Crystal & Symmetry & System & Theory & Remark & Result \\
\hline
bare TiN(100) & - & Si atom (in Cl2HSi; bonded to H and 2 Cl, and to Ti of the surface) of reacted SiHCl3 (split into Cl2HSi (on Ti) and Cl (on Ti)), coverage 0.86 per nm² & r2SCAN+rVV10 & other products may be lower & Si–H bond length 1.49 Å; shortest Si-Cl bond distance 2.19 Å; length of the longest silicon–chlorine bond 2.22 Å; distance from adsorbate Si to the bonded surface Ti atom 2.62 Å; Δz above the uppermost heavy atom of the adsorbate-free surface 2.4 Å \\
monoclinic (P21/c) HfO$_{2}$ with Y on 12.5% and Ti on 6.25% of cation sites and compensating vacancies on 3.12% of O sites & - & 0 GPa, Hf$_{26}$Y$_{4}$Ti$_{2}$O$_{62}$ quasirandom supercell, single configuration & DFT (PBEsol) & not checked against measurements & shortest lattice parameter of the pseudocubic cell 5.144 Å; b$_{pc}$ (a$_{pc}$ ≤ b$_{pc}$ ≤ c$_{pc}$) 5.197 Å; largest pseudocubic lattice parameter 5.272 Å \\
gas-phase reaction MnCl(CO)5 → MnCl(CO)4 + CO & - & - & a collision-limit estimate on ωB97M(2)//PBE0-D3(BJ) & not checked against measurements & log10(k∞,max/s⁻¹) at 200 °C 4.2; log10(k∞,max/s⁻¹) at 300 °C 6.7; log10(k∞,max/s⁻¹) at 400 °C 8.4 \\
substrate-free HfO$_{2}$ film 3 cation layers thick, cut parallel to the (112) plane of the tetragonal P42/nmc crystal & - & indices in the a, b, c = 3.6, 3.6, 5.2 Å setting, adsorbate-free, no symmetry breaking allowed & HSE06 on r2SCAN+rVV10 geometries & not checked against measurements; keeps its phase only while its symmetry is held & surface energy γ (mean of both faces) 1.82 J/m^2; energy measured from that of the bulk P21/c monoclinic structure 1532.2 meV per cation; absolute vacuum-level difference between the two surfaces 0.00 eV \\
β-Si3N4 & P63/m & Ge on N's site, charge -2, spin 1/2, on the N site with 3 Si at a mean 1.74 Å, about Cs symmetry, nucleus: Ge with 3 Si at 2.19 to 2.22 Å, part of the defect, 2.19 Å from the atom with the most spin & HSE06 hybrid DFT & this charge is never the stable one; the isotropic part lacks core polarization & isotropic hyperfine coupling A$_{iso}$ of the ⁷³Ge nucleus 2.21 MHz; anisotropic ⁷³Ge hyperfine coupling constant b (A∥ = a + 2b) 0.21 MHz \\
the reaction (EtCp)* → cyclo[C(CHCH3)CHCHCHCH]* + H* on Si-terminated CoSi2(111) & - & - & RPBE//rev-vdW-DF2 & not checked against measurements & ΔE of reaction with adsorbates at infinite separation 0.11 eV \\
elementary step SiH$_{2}$* + * → SiH* + H* on Ir(111) & - & - & RPBE//rev-vdW-DF2 & not checked against measurements & ΔE of reaction with adsorbates at infinite separation -0.83 eV \\
amorphous Al2O3 between Mo(110) electrodes with 6.2 more O per nm² & - & Mo atom (bonded to 11 Mo at 2.52 to 3.18 Å; bonded to the added Mo; in the electrode's outer plane) at Mo on Al's site (1.9 Å into the amorphous Al2O3 from the electrode's outer plane) in a stack & r2SCAN meta-GGA & one small model of the interface; the stack has a lower, rebuilt form; includes a wider rearrangement of the stack & Bader partial charge q of molybdenum (ground state) -0.04 e \\
glassy HfF$_{4}$ & - & reaction Hf* + 4 F* + Si(CH3)3(OCH3)(g) → Hf vacancy + HfF3(OCH3)(g) + SiF(CH3)3(g) at a top Hf atom (originally bonded to 6 F), periodic surface cell, 1.39 nm² in area & RPBE//r2SCAN+rVV10 & r2SCAN+rVV10 missed its lab check on which materials etch; one site of one small amorphous model & energy change of the overall reaction per etched atom 0.51 eV \\
Si(100)-(2×1) slab fully H-capped at the dimers, one H per dimer atom & - & etch step F2(g) → 2 F (together on a further Si), with the surface's Si-Si and Si-H parted (the first reaction of F2 near the Si-Si dimer bond of (*Si)2(*SiH)SiF), periodic surface cell, 1.18 nm² in area & r2SCAN+rVV10 & the saddle may be that of another motion & ZPE(TS) − ZPE(adsorbed state) -0.01 eV; ΔZPE‡ (separated reactants → TS) -0.01 eV \\
gaseous CrO2 & - & name: chromium dioxide & ωB97X-D3(BJ) & - & ω_1 (harmonic, 3 modes in ascending order) 260 1/cm; ω_2 (harmonic, 3 modes in ascending order) 1056 1/cm; ω_3 (harmonic, 3 modes in ascending order) 1077 1/cm \\
gas-phase electron-impact dissociative ionization OsH + e⁻ → H⁺ + Os + 2e⁻ & - & - & r2SCAN-D4//ωB97X-D3(BJ) & not checked against measurements & minimum energy thermochemically required for the reaction at 0 K 16.38 eV \\
methylated a-SiO$_{2}$ (SiOCH model) with 2.8 Si-CH$_{3}$ and 1.4 OH per nm² & - & reaction O-H* + HfCp2Cl2 → O-Hf(C5H5)2Cl* + HCl (HfCp2Cl2 = dichlorobis(cyclopentadienyl)hafnium), 1.45 nm² of surface per supercell & rev-vdW-DF2//r2SCAN+rVV10 & r2SCAN+rVV10 missed its lab check on barriers; one patch of a glass that a learned potential made; the slab may have a lower form & barrier height measured from the adsorbed state 0.68 eV; TS energy relative to separated reactants -0.14 eV \\
WCl$_{5}$(ads) → WCl$_{4}$(ads) + Cl(ads) on tetragonal WSi$_{2}$(112) (Si termination, Si precoverage 14.5 nm⁻²) & - & slab area 1.24 × 10⁻¹⁴ cm² per cell & RPBE//rev-vdW-DF2 & the surface itself rearranges; an adsorbed state may be short-lived; the search may have missed a lower arrangement of the layer & reverse barrier height, E$_{b}$,rev, from products at infinite separation on the surface 1.18 eV \\
gaseous PtI2 & - & name: platinum diiodide & ωB97X-D3(BJ) & - & Hirshfeld charge q(Pt) 0.11 e; Hirshfeld charge on each I atom -0.06 e; Hirshfeld spin population on the Pt atom 1.09; unpaired spin population on each iodine from Hirshfeld analysis 0.45 \\
Cu$_{2}$As & P4/nmm & J ⟂ [010] within the (100) surface plane, single crystal, Fuchs-Sondheimer-type diffuse surfaces with p = 0 & r2SCAN + a Boltzmann size-effect model & not checked against measurements; its bulk resistivity comes from a calculation that missed its lab check & 295 K resistivity of a 5 nm-thick film 32.8 μΩ cm; 295 K resistivity of a 10 nm-thick film 25.1 μΩ cm; 295 K resistivity of a 20 nm-thick film 21.1 μΩ cm \\
CH$_{3}$C(O)$_{2}$CHC(CH$_{3}$)O(ads) on Mo(321) & - & - & optB88-vdW//rev-vdW-DF2 & the same calculation in rev-vdW-DF2 missed its lab check; some starts fell apart, so it may be short-lived & energy of formation from CH$_{4}$(g), H$_{2}$O(g) and H$_{2}$(g) 1.11 eV \\
SiHCl$_{3}$(ads) on Rh(111) & - & - & r2SCAN+rVV10//rev-vdW-DF2 & the same calculation in rev-vdW-DF2 missed its lab check on binding energies; some starts fell apart, so it may be short-lived; the slab's lower magnetic state isn't used & adsorption free energy in the harmonic approximation at 200 °C and 10 Pa 0.41 eV; adsorption free energy in the harmonic approximation at 300 °C and 10 Pa 0.64 eV; adsorption free energy in the harmonic approximation at 400 °C and 10 Pa 0.87 eV \\
reaction Ru(C2H5)Cp(CO)2* → Ru(cyclo[CCHCHCHCH])(C2H5)(CO)2* + H* on Ru(0001) precovered with 10.1 O per nm² & - & slab area 1.59 × 10⁻¹⁴ cm² per cell & optB88-vdW//rev-vdW-DF2 & the same calculation in rev-vdW-DF2 missed its lab check on clean surfaces' barriers; it binds differently on the clean surface & difference in gas-referenced transition-state energy between the covered and clean surfaces (covered − clean) 2.26 eV \\
wurtzite GaN & P6$_{3}$mc & fluorine at an interstitial site, energetically preferred configuration in each charge state & HSE06 hybrid DFT & not checked against measurements & charge-state transition level (+1/-1) referenced to the VBM 0.73 eV; pressure coefficient of the energy separation from the VBM up to the (+1/-1) level -10 meV/GPa; d(E$_{C}$ − E$_{T}$)/dp, +1/-1 level 48 meV/GPa \\
uncovered Nb(110) surface & - & etch step ClF3(g) → Cl (on 3 Nb) + 3 F (each on 3 Nb) (ClF3 breaking its Cl-F bond), periodic surface cell, 1.23 nm² in area & r2SCAN+rVV10 & not checked against measurements; no saddle was found & transition-state energy relative to the initial state of the path 0.00 eV \\
rutile TiO$_{2}$ supercell (8 formula units) containing 1 interstitial Li plus 1 Al substituting for Ti & - & space group P1, lowest-energy configuration sampled, fully relaxed at zero pressure, a ≤ b in the parent rutile frame & DFT (PBEsol) & the same calculation in PBEsol on the r2SCAN+rVV10 structure missed its lab check & electronic dielectric constant along a 6.14; electronic dielectric constant ε$_{∞}$ along b 6.26; high-frequency dielectric constant along c 7.42 \\
AlSb & F-43m & Mg on Al's site, charge -1, no free-carrier scattering, 1e20 defects/cm³ & r2SCAN + T-matrix and Boltzmann transport & this method missed its lab check on dopants that give free carriers; the defect's scattering is probably a little low & average rate of phonon scattering by defects at 0.5 THz from bond-stiffness changes alone 0.029 ns⁻¹; average rate of phonon scattering by defects at 1 THz from bond-stiffness changes alone 0.69 ns⁻¹; average rate of phonon scattering by defects at 1.5 THz from bond-stiffness changes alone 19 ns⁻¹; average rate of phonon scattering by defects at 2 THz from bond-stiffness changes alone 55 ns⁻¹; average rate of phonon scattering by defects at 3 THz from bond-stiffness changes alone 28 ns⁻¹ \\
pair of neutral Fe and Ni atoms in vacuum & - & spin-polarized (unrestricted), lowest state found & scalar-relativistic r2SCAN & - & spin-squared expectation value ⟨S²⟩ at 0.25 Å 2.01; spin-squared expectation value ⟨S²⟩ at 0.3 Å 2.48; spin-squared expectation value ⟨S²⟩ at 0.35 Å 2.01; spin-squared expectation value ⟨S²⟩ at 0.4 Å 2.02; spin-squared expectation value ⟨S²⟩ at 0.45 Å 2.01; spin-squared expectation value ⟨S²⟩ at 0.5 Å 2.66 \\